Calculated properties

Calculations on monoclinic Nb2Al3 (space group C2/m, no. 12) with r2SCAN yield a formation energy per atom of -0.34 eV/atom.